First-principles data

At the DFT-PBEsol level, SnSi2CGe2 (P3m1, trigonal) (+1% equibiaxial strain in (0001)) shows an elastic strain energy of 2.520 meV atom⁻¹ and a mean biaxial stress (tension positive) of 2.058 GPa. At the PET-OMat-S (machine-learned potential) level, MgZnSi2O6 (Cm, monoclinic) (uniaxially strained by +2% along [010], zero transverse strain) shows an elastic strain energy of 4.422 meV atom⁻¹ and a longitudinal stress in uniaxial tension (+) or compression (−) of 6.496 GPa. According to PET-OMAD-S (machine-learned potential), α-WSi2 (under uniaxial strain of -1.5% in the [100] direction) has an elastic strain energy of 3.254 meV atom⁻¹ and a longitudinal stress in uniaxial tension (+) or compression (−) of -5.231 GPa. At the PET-MAD-S 1.6 (machine-learned potential) level, ZrTa2Mo3C6 (P2/m, monoclinic) (+2.4% equibiaxial strain in (001)) shows an elastic strain energy of 14.94 meV atom⁻¹ and a mean biaxial stress (tension positive) of 9.501 GPa. At the EAM (force field) level, Ni5Au3 (I4/mmm, tetragonal) (-3% equibiaxial strain in (110)) shows an elastic strain energy of 11.27 meV atom⁻¹ and a mean biaxial stress (tension positive) of -4.984 GPa. At the DFT-PBEsol level, In2AlP2Sb (Imm2) (+0.75% biaxial strain in the (100) plane) shows an elastic strain energy of 1.131 meV atom⁻¹ and a mean biaxial stress (tension positive) of 0.909 GPa. According to PET-OMAD-S (machine-learned potential), beta-tin Si (I41/amd) (-1% biaxial strain in the (001) plane) has an elastic strain energy of 2.081 meV atom⁻¹ and a mean biaxial stress (tension positive) of -2.255 GPa. At the DFT (r2SCAN) level, anatase (TiO2) (under biaxial strain of +3% in the (100) plane, other dimensions fixed) shows an elastic strain energy of 25.56 meV atom⁻¹ and a mean biaxial stress (tension positive) of 11.04 GPa. At the SevenNet-l3i5 (machine-learned potential) level, bcc Fe (-3% equibiaxial strain in (001)) shows an elastic strain energy of 5.657 meV atom⁻¹ and a mean biaxial stress (tension positive) of -2.402 GPa. At the GFN1-xTB (tight binding) level, Si7Ge4Sn3 (Cm, monoclinic) (+3.6% equibiaxial strain in (010)) shows an elastic strain energy of 25.79 meV atom⁻¹ and a mean biaxial stress (tension positive) of 4.463 GPa. At the DFT (LDA) level, ZrPCl (P3m1, trigonal) (-0.8% equibiaxial strain in (0001)) shows an elastic strain energy of 1.221 meV atom⁻¹ and a mean biaxial stress (tension positive) of -1.127 GPa. At the DFT-PBE level, Nb6AsP5 (Cm, monoclinic) (under uniaxial strain of -1% in the [001] direction) shows an elastic strain energy of 1.079 meV atom⁻¹ and a longitudinal stress in uniaxial tension (+) or compression (−) of -2.162 GPa. At the PET-OMat-S (machine-learned potential) level, beta-quartz SiO2 (under uniaxial strain of +1.5% in the [1-100] direction) shows an elastic strain energy of 1.272 meV atom⁻¹ and a longitudinal stress in uniaxial tension (+) or compression (−) of 1.943 GPa. At the PET-MAD-S 1.6 (machine-learned potential) level, a two-dimensional crystal of WMo3S8 (uniaxially strained by +4.5% along a shortest lattice vector) shows an elastic strain energy of 22.03 meV atom⁻¹ and a uniaxial stress as force per unit width (positive for tension) of 5.158 N/m. According to DFT-PBE, PbCdGeS4 (I-4, tetragonal) (under biaxial strain of +2.4% in the (001) plane, other dimensions fixed) has an elastic strain energy of 6.176 meV atom⁻¹ and a mean biaxial stress (tension positive) of 1.353 GPa. At the rigid-ion Morse (force field) level, CoZnO2 (P3m1, trigonal) (-3% equibiaxial strain in (0001)) (remark: not the ground state) shows an elastic strain energy of 12.63 meV atom⁻¹ and a mean biaxial stress (tension positive) of -6.006 GPa. At the PET-OMat-S (machine-learned potential) level, Cs2MoNaF6 (Fm-3m, cubic) (-1.2% equibiaxial strain in (111)) shows an elastic strain energy of 1.122 meV atom⁻¹ and a mean biaxial stress (tension positive) of -0.830 GPa. At the DFT-PBEsol level, Sr2AlTaO6 (P4/mmm, tetragonal) (+2% equibiaxial strain in (001)) shows an elastic strain energy of 11.09 meV atom⁻¹ and a mean biaxial stress (tension positive) of 7.394 GPa. At the PET-OMat-S (machine-learned potential) level, geikielite (MgTiO3) (under uniaxial strain of -2% in the [11-20] direction) shows an elastic strain energy of 3.139 meV atom⁻¹ and a longitudinal stress in uniaxial tension (+) or compression (−) of -4.658 GPa. According to GFN1-xTB (tight binding), HfTi2V3N6 (C2/m, monoclinic) (under uniaxial strain of -2% in the [001] direction) (remark: doubtful: it relaxed to a cell whose proportions differ from the given one's by over 8%) has an elastic strain energy of 2.472 meV atom⁻¹ and a longitudinal stress in uniaxial tension (+) or compression (−) of -5.575 GPa. At the MACE-MPA-0 (machine-learned potential) level, wurtzite AlN (P63mc) (-1% biaxial strain in the (0001) plane) shows an elastic strain energy of 2.937 meV atom⁻¹ and a mean biaxial stress (tension positive) of -4.525 GPa. At the PET-OMAD-S (machine-learned potential) level, BaZrAl4Ge4 (P2/m, monoclinic) (-1% equibiaxial strain in (001)) shows an elastic strain energy of 1.299 meV atom⁻¹ and a mean biaxial stress (tension positive) of -1.008 GPa. At the PET-MAD-S 1.6 (machine-learned potential) level, a two-dimensional crystal of AlI3 (+2% in-plane biaxial strain) shows an elastic strain energy of 4.735 meV atom⁻¹ and an avg. in-plane σ2D (tension > 0) of 0.684 N/m. At the MACE-MPA-0 (machine-learned potential) level, CaCoNiAs2 (I-4m2, tetragonal) (+2% equibiaxial strain in (110)) shows an elastic strain energy of 3.265 meV atom⁻¹ and a mean biaxial stress (tension positive) of 1.468 GPa. According to SevenNet-0 (machine-learned potential), MgZnO2 (Cm, monoclinic) (-1% equibiaxial strain in (010)) has an elastic strain energy of 1.289 meV atom⁻¹ and a mean biaxial stress (tension positive) of -1.657 GPa. According to DFT-PBEsol, In2GaAlO6 (R3, rhombohedral) (shear strain of +4.5% between the [11-20] and [1-100] directions) has an elastic strain energy of 6.231 meV atom⁻¹ and a tangential stress of 4.075 GPa. At the PET-OMAD-S+D3(BJ) (machine-learned potential) level, chalcopyrite AgAlSe2 (-3% equibiaxial strain in (100)) shows an elastic strain energy of 6.300 meV atom⁻¹ and a mean biaxial stress (tension positive) of -1.478 GPa. At the SevenNet-l3i5+D3(BJ) (machine-learned potential) level, Bi2Sb2Se3Te3 (R3m, rhombohedral) (uniaxially strained by +2% along [1-100], zero transverse strain) shows an elastic strain energy of 2.439 meV atom⁻¹ and a longitudinal stress in uniaxial tension (+) or compression (−) of 1.290 GPa. At the MACE-MPA-0 (machine-learned potential) level, Ta3Al3C5 (P6_3/mmc, hexagonal) (uniaxially strained by +1% along [1-100], zero transverse strain) shows an elastic strain energy of 1.662 meV atom⁻¹ and a longitudinal stress in uniaxial tension (+) or compression (−) of 4.682 GPa. At the Tersoff (force field) level, Ge5Si9 (Cm, monoclinic) (shear strain of +3.6% between the [001] and [010] directions) shows an elastic strain energy of 5.533 meV atom⁻¹ and a tangential stress of 2.358 GPa. At the DFT-PBEsol level, In2Ga2AlAs5 (R3m) (+3% biaxial strain in the (0001) plane) shows an elastic strain energy of 17.17 meV atom⁻¹ and a mean biaxial stress (tension positive) of 3.558 GPa. At the PET-MAD-S 1.6 (machine-learned potential) level, CaY (Pm-3m, cubic) (under uniaxial strain of -2% in the [110] direction) shows an elastic strain energy of 0.987 meV atom⁻¹ and a longitudinal stress in uniaxial tension (+) or compression (−) of -0.344 GPa.